Calculated properties

We ran rev-vdW-DF2 on the reaction Rh(CH2CHCHCH2)(Cp)* + O* → Rh(cyclo[CCHCHCHCH])(CH2CHCHCH2)* + OH* on Rh(111) precovered with 10.2 O per nm² (in-plane cell area 1.57 nm²) (remark: the barrier may be too high, as the path starts above the reactants' lowest state) and found that its C-H distance in the transition state (breaking bond) is 1.67 Å, its H-O distance in the transition state (forming bond) is 1.50 Å, its magnitude of the transition state's imaginary frequency (rigid slab) is 819 cm-1, its net Bader charge on the adsorbate in the transition state is -0.13 e and its zero-point correction to the forward barrier is -0.12 eV.
We ran r2SCAN with a full core hole on an O atom (neighbours Ga at 1.79 Å (which has 4 O), Ga at 1.87 Å (5 O), Ga at 1.99 Å (6 O)) in a-Ga₂O₃ (no defects, quench #6, broadening = 1 eV, energy calibrated to expt. ZnO peak) (remark: not checked against measurements; a learned potential made the glass) and found that its peak cross-section of the O K-edge absorption (1st of 2 peaks) is 1.23 Mb and its peak cross-section of the O K-edge absorption (2nd of 2 peaks) is 0.91 Mb.
We ran r2SCAN ΔSCF on r2SCAN+rVV10 geometries on a C atom (in C4H10AlO; bonded to H, O and 2 C) of the adsorbed product of the step N-H* + AlMe2(OiPr) → N-AlMe(OiPr)* + CH4 on α-cristobalite SiO₂(101) with a surface NH₂ density of 4.9 nm⁻² (0.61 nm⁻² coverage) (remark: its lab check passed, but had no case like this; one of several forms of this termination; the surface is metastable, as it has a lower form; the product may have lower forms) and found that its core-level C 1s binding energy (from the vacuum level of the adsorbate-free surface, calibrated to one measured line) is 290.40 eV.
We ran ωB97M-V/SMD//B3LYP-D4 with no outer waters on [Ga(C₂H₃O₂)₃(H₂O)₃] (solvent: water) (octahedral, singlet, ligand bound by 3 carboxyl O; ligand, in any protonation state: acetate) and found that its HOMO energy is -10.540 eV, its LUMO energy (may be a diffuse state) is 0.603 eV, its continuum solvation energy is -100.7 kJ/mol and its dipole moment is 3.94 D.
When an O atom (neighbours Ga at 1.95 Å (which has 5 O), Ga at 2.01 Å (5 O), In at 2.18 Å (6 O), In at 2.42 Å (5 O)) in amorphous multicomponent oxide with In, Ga and Zn cations in a mole ratio of 2:2:1 (no defects, quench #5, broadening = 1 eV, energy calibrated to expt. ZnO peak) is calculated with LAK with a full core hole on r2SCAN geometries (remark: not checked against measurements; a learned potential made the glass), the peak cross-section of the O K-edge absorption (1st of 2 peaks) is 1.06 Mb and the peak cross-section of the O K-edge absorption (2nd of 2 peaks) is 1.08 Mb.
We ran PBEsol (partly with r2SCAN force constants) + T-matrix and Boltzmann transport on antimony vacancies in aluminum antimonide (AlSb) (q = +1, defect density 1×10²⁰ cm⁻³, without phonon-carrier scattering) (remark: the same calculation in r2SCAN missed its lab check on dopants that give free carriers; the defect's scattering is probably a little low; a lower structure may have been missed; this charge state may not be the stable one; rough, as an atom is too loosely held to be harmonic) and found that its mean phonon-defect scattering rate (0.5 THz) is 0.72 ns⁻¹, its mean phonon-defect scattering rate (1 THz) is 24 ns⁻¹, its mean phonon-defect scattering rate (1.5 THz) is 100 ns⁻¹, its mean phonon-defect scattering rate (2 THz) is 110 ns⁻¹ and its mean phonon-defect scattering rate (3 THz) is 160 ns⁻¹.
When an Al self-interstitial (Alᵢ) in PdAl (No. 198) is calculated with PBEsol + transition-state theory with r2SCAN vibrations (remark: the same calculation in r2SCAN missed its lab check on diffusion in compounds; its lowest form is Al on Pd's site plus Pd interstitial; the barrier is too low for transition-state theory), the log10 of the defect's own diffusion coefficient in cm²/s at 300 °C is -3.9.
We ran r2SCAN ΔSCF on r2SCAN+rVV10 geometries on a Cl atom (bonded to Si) of intact adsorbed SiMe2Cl2 on Ir(111), with a quarter layer of O in fcc hollows (2×2) (coverage 0.98 per nm²) (remark: not checked against measurements; at best metastable, as a reacted form is lower) and found that its initial-state part of the Cl 2p3/2 shift (relative to Cl bonded to Si in gaseous SiMe2Cl2, after adding the adsorbate-free surface's work function) is 0.94 eV.
When the dissociation of adsorbed (CH₃)₃CNH₂ into adsorbed CH₃C(CH₂)(CH₃)NH₂ and H on Mo(110) at an EtCp precoverage of 2.3 nm⁻² (in-plane cell area 1.75 nm²) is calculated with r2SCAN+rVV10//rev-vdW-DF2 (remark: the same calculation in rev-vdW-DF2 missed its lab check on clean surfaces' barriers; the clean surface's cell may differ in width), the energy of the transition state less that on the clean surface, both relative to the gas is 0.75 eV.
When aqueous [Zr(C4H4O5)(OH)2(H2O)2] (distorted pentagonal bipyramidal, singlet, ligand bound by 1 alcohol OH and 2 carboxyl O, protonated at coordinated alcohol O; ligand, in any protonation state: L-malate) is calculated with B3LYP-D4/C-PCM with no outer waters, the O-H bond length of the most positive H is 0.972 Å, the zero-point energy is 425.8 kJ/mol and the coordination number of Zr is 7.
When an In atom (neighbours O at 2.05, 2.06, 2.07 and 2.13 Å; nearest metal Ga at 3.17 Å; 2.19 Å from the defect) at an O vacancy (charge +2; the missing O was bonded to 3 In; nearest metals In at 2.1 Å, In at 2.2 Å, In at 2.4 Å, Ga at 3.2 Å and In at 3.3 Å) in a-InGaZnO₄ is calculated with r2SCAN (remark: not checked against measurements; a learned potential made the glass; without the cell's charged background, about 0.2 eV higher per unit of positive charge; with the core hole its sign may differ), the initial-state In 1s binding-energy shift (relative to its element's mean in the defect-free film) is 0.69 eV and the initial-state In 1s binding-energy shift (relative to the same atom without the defect) is 0.89 eV.
When a free-standing (211) film of 5 cation layers cut from antipolar orthorhombic (Pbca) HfO2 (indexed on a 10.0 × 5.2 × 5.0 Å cell, with 4 × (O replaced by NH) on each face per 89 Å² cell) is calculated with r2SCAN+rVV10 (remark: not checked against measurements), the mean cation Bader charge in cation layer 1 (counted from the surface, mean of both faces) is 2.59 e, the mean cation Bader charge in cation layer 2 (counted from the surface, mean of both faces) is 2.66 e and the mean cation Bader charge in cation layer 3 (counted from the surface, mean of both faces) is 2.66 e.